Crystal & Symmetry & System & Functional & Remark & Result \\
\hline
wolframite-type ZnWO$_{4}$ & - & (0 0 1) slab, 7.4 Å thick film & DFT (LDA) & - & electron affinity 5.67 eV \\
indium aluminum oxide InAlO$_{3}$ & #8 & - & PW91 & - & volume per atom 11.6 Å^3/atom \\
Al$_{4}$P$_{2}$SbAs & #6 & - & SCAN & doubtful: it includes the strain energy of another functional's geometry & mixing energy relative to Al$_{2}$PAs and Al$_{2}$PSb in the R3m structure 13.15 meV per atom \\
SnGe & P3m1 & - & DFT-r2SCAN & - & a 4.319 Å; unit cell dimension c 14.31 Å \\
beta-Si3N4 & P63/m & neutral N vacancy (site 2 of 2), 28-atom cell & TPSS & - & total spin magnetic moment of the cell 1 Bohr magnetons; maximum local spin moment 0.109 Bohr magnetons \\
Li2RhPtGa4 & R-3m & Pd substituting for Rh, under +2% of biaxial strain in the (0001) plane ({111} on the underlying cubic axes), 14.3% Pd & DFT-r2SCAN & - & density of electronic states g(E) within roughly 0.4 eV on either side of the Fermi level 0.313 states/eV per atom \\
tantalum niobium vanadium nitride Ta$_{2}$NbVN$_{4}$ & #8 & neutral vanadium-on-tantalum antisite defect (site 1 of 2), 24-site supercell & DFT (LDA) & - & density of electronic states g(E) within roughly 0.4 eV on either side of the Fermi level 0.146 states/eV per atom \\
orthorhombic CsPbBr3 & Pnma & - & PET-OMAD-S (machine-learned potential) & - & heat of formation -1.41 eV atom⁻¹ \\
indium aluminum oxide In$_{3}$AlO$_{6}$ & #8 & - & r²SCAN+D4 & - & hole eff. mass (directional harmonic avg.) 1.492 m_0 \\
Ti$_{4}$S$_{4}$TeSe$_{3}$ & #156 & - & RPBE & doubtful: it includes the strain energy of another functional's geometry & heat of formation -1.09 eV atom⁻¹ \\
Zn$_{2}$Ge$_{2}$AsP$_{3}$ & #5 & - & PET-OMat-S (machine-learned potential) & - & heat of formation -0.20 eV atom⁻¹ \\
intermetallic CoCu & #187 & (11$\bar{2}$0) slab, 8.6 Å thick film & DFT-PBE & - & magnetic moment per atom 0.81 μB/atom \\
CsCl-type LiAg & #221 & (1 1 0) slab, 6.7 Å thick film & revPBE & - & density of electronic states g(E) within roughly 0.2 eV on either side of the Fermi level 0.300 states/eV per atom \\
Ge$_{3}$Si$_{3}$N$_{8}$ & #146 & $\mathrm{V_{N}}^{0}$ center (next to 3 Si), 28-atom supercell, referenced to the pure elements & DFT-PBEsol & - & energy of formation 5.23 eV \\
SrIr2 & Fd-3m & Au substituting for Ir, 1 in 16 & DFT-PBE & - & a 7.779 Å; average bond length at the dopant site (6 nearest neighbors) 2.843 Å; volume change per atom 1.064 % \\
tetragonal HfO$_{2}$ & - & - & MACE-MPA-0+D3(BJ) (machine-learned potential) & - & highest Γ-point phonon frequency of the simulation cell 709.0 cm⁻¹ \\